Calculated properties

PBEsol gives CaPd5Te2 in I4/mmm a net magnetic moment of 0.00 μB per atom. HSE06 gives orthorhombic CsAlSb₄ in No. 62 a volume of 36.5 Å³ per atom. r²SCAN+rVV10 predicts that cubic MgIn₃Te₄ in No. 221 has a shear modulus of 22 GPa and a Young's modulus of 57 GPa. r2SCAN predicts that cubic Mg₆PdO₈ in No. 225 has a net magnetic moment of 0.00 μB per atom. r²SCAN+rVV10 gives tetragonal ordered Cs₀.₅Li₀.₅Zn₅Al in No. 87 a mean surface energy of the equilibrium shape of 0.86 J/m², a flatness of the equilibrium shape of 1, an elongation of the equilibrium shape of 1.06, a sphericity of the equilibrium shape of 0.96 and a formation energy of a 5 nm particle of 0.060 eV per atom. r2SCAN predicts that the trigonal Ag₂ScS₂Cl (011̄1) surface in No. 164 (remark: perhaps lowered by a distortion) has a surface energy of 0.31 J/m². r2SCAN predicts that KLiLa4Ge2Te3 in P3m1 has a volume of 33.8 Å³ per atom. r2SCAN gives the monoclinic Pr₄Cu₂Te₃ (113) surface in No. 12 a surface energy of 0.62 J/m². r2SCAN predicts that orthorhombic MgRh₂IrGe₂ in No. 62 has a density of 10.40 g/cm³, a cohesive energy of 5.08 eV/atom and a states at Fermi level of 0.316 per eV per atom. r2SCAN gives orthorhombic TiTa₃Si₂ in No. 65 a shear modulus of 128 GPa and a Young's modulus of 320 GPa. r2SCAN gives monoclinic Sc₈Si₄S₅ in No. 12 a formation energy of -1.42 eV per atom. r2SCAN predicts that the orthorhombic LaNb₃O₉ (001) surface in No. 19 has a surface energy of 0.88 J/m². r²SCAN+rVV10 gives rhombohedral C₄H₂BN in No. 160 a bulk modulus of 124 GPa. HSE06 predicts that tetragonal KZnGaP₂ in No. 119 has a theoretical band gap of 0.84 eV. HSE06 gives monoclinic Al₃Se₂S in No. 12 a volume of 26.8 Å³ per atom. HSEsol predicts that Hg2SO3F4 in P21/c has a net magnetic moment of 0.00 μB per atom. r²SCAN+rVV10 gives monoclinic CdCO₃·H₂O in No. 15 a volume of 9.8 Å³ per atom. r²SCAN+rVV10 predicts that orthorhombic ordered Ba₆Ga₁.₅Al₀.₅TeO₁₂ in No. 65 has a volume of 15.4 Å³ per atom. r2SCAN predicts that the monoclinic ordered Na₀.₅Li₁.₅RhO₃ (001) surface in No. 12 has a work function of 2.23 eV. r2SCAN predicts that BaLaCuS3 in Pnma (no spin) has a volume of 23.8 Å³ per atom. HSE06 predicts that Ca5Mg4N6 in C2/m has a theoretical least direct gap of 2.87 eV. r2SCAN gives tetragonal Ti₅CN₄ in No. 87 a formation energy of -1.77 eV per atom. r2SCAN gives the trigonal Y₂BiO₂ (011̄2) surface in No. 164 a work function of 3.57 eV. r2SCAN predicts that the monoclinic pentavanadium octasulfide (101) surface in No. 10 has an adsorption energy of whole N2 in r2SCAN of -0.66 eV. r²SCAN, against HSE06's band edges gives the Hᵢ defect in tetragonal AgCu₂NbTe₄ in No. 111 a defect's donor level, below the conduction-band bottom of 0.81 eV, a defect's acceptor level, above the valence-band top of 0.78 eV, a defect's deepest level, from the nearer band edge of 0.72 eV and a formation energy of interstitial H⁺ at the valence-band top of 1.33 eV. PBEsol predicts that cubic yttrium dialuminide in No. 227 has a bulk modulus of 85 GPa. Measurements on it find a bulk modulus of 80 GPa. HSE06 predicts that rhombohedral CeBN₂ in No. 167 has a theoretical band gap of 2.02 eV. r2SCAN predicts that monoclinic Ca₂TiO₄ in No. 14 has a bulk modulus of 96 GPa. r²SCAN+rVV10 predicts that CaBe2Sb2 in P-3m1 has a formation energy of -0.40 eV per atom. r2SCAN predicts that the trigonal Hf₄TiTa₂C₆O₂ (0001) surface in No. 164 has a work function of 5.14 eV. r²SCAN+rVV10 predicts that the (100) surface of In2Sn7Te10 in P4/mmm has a surface energy of 0.33 J/m². r²SCAN+U gives GdGaTiO5 in Pbam a density of 6.37 g/cm³ and an energy above competing phases of -4 meV/atom.